Simulation summary

Calculations on the monoclinic Co₄Ni (100) surface (space group C2/m, #12) (10.6 Å film) with PBEsol+SOC yield a magnetic moment of 1.47 μB/atom.
Calculations on the trigonal strontium arsenide (0001) surface (space group P3̄m1, #164) (6.7 Å film) with DFT-r2SCAN yield a surface formation energy of 0.44 J m⁻².
With HSEsol, we obtain for the orthorhombic ErSeO₃Cl (010) surface (space group Pnma, #62) (3.5 Å film) an EA of 3.17 eV.
With HISS, we obtain for the tetragonal Sr₅AgZn₄ (101) surface (space group P4/mmm, #123) (11.2 Å film) (remark: doubtful: it includes the strain energy of another functional's geometry) a surface formation energy of 0.68 J m⁻².
With PET-OMat-S (machine-learned potential), we obtain for a Ru-for-Co substitution (Ru_Co) in tetragonal Fe₃Co₄Al (space group P4/mmm, #123) (1 in 16) a substitution energy of 0.50 eV.
Calculations on neutral Xe at an interstitial site (Xeᵢ) in α-Bi₂SeO₅ (32-atom cell) with r²SCAN+D3(BJ) yield a maximum host-atom displacement Δr_max of 0.749 Å.
With r²SCAN+D4, we obtain for orthorhombic ordered In₀.₄Ga₀.₂Al₀.₄As (space group Imm2, #44) a mean atomic volume of 24.7 Å^3/atom.
With DFT-HSE06, we obtain for hexagonal Na₃Ba₃Sb₂Bi (space group P6̄2m, #189) a direction-averaged hole mass mh (harmonic mean) of 0.268 m₀.
With DFT-HSE06, we obtain for trigonal RbTlZn₂Sb₂ (space group P3̄m1, #164) a calculated Eg^dir of 1.223 eV.
Calculations on a vanadium-for-Si substitution in CdI2-type silicon disulfide (1 in 9) with r²SCAN+D3(BJ) (remark: doubtful: the run may have ended in a false, metastable or unconverged electronic or spin state) yield a calculated maximum gap around the Fermi energy of 0.354 eV and a calculated highest occupied to lowest unoccupied eigenvalue gap of 0.000 eV.
With PET-OMAD-S (machine-learned potential), we obtain for orthorhombic ordered PbSi₀.₅Ge₃.₅ (space group Imm2, #44) a transverse acoustic velocity vT in polycrystalline form of 2.112 km/s and a θD from elastic constants of 237.6 K.
With LDA+U, we obtain for a two-dimensional crystal of trigonal Li₂UBr₆ (space group P3̄1c, #163) (2 layers) (remark: not the ground state) an EA of 4.98 eV.
Calculations on rhombohedral ZrSeH₂ (space group R3m, #160) with WC yield a mean atomic volume of 12.1 Å^3/atom.
With DFT-PBEsol, we obtain for an Al-for-Ga substitution (Al_Ga) (next to 4 Ni and 8 Rh) in tetragonal Rh₄NiAuGa₂ (space group P4/mmm, #123) (1 in 8) a D(E) averaged from about 0.4 eV below to about 0.4 eV above EF of 1.030 states/eV per atom, a spin polarization P close to the Fermi level of -7.98 %, a net magnetic moment of the simulation cell (spin only) of 6.08 μB and a maximum site-projected spin moment of 0.678 μB.
With PBEsol+D3, we obtain for triclinic Se₃S₅ (space group P1, #1) a calculated band gap of 0.58 eV.
With DFT-r2SCAN, we obtain for the (112̄0) facet of kotulskite (palladium monotelluride) (10.4 Å film) a surface formation energy of 0.54 J m⁻².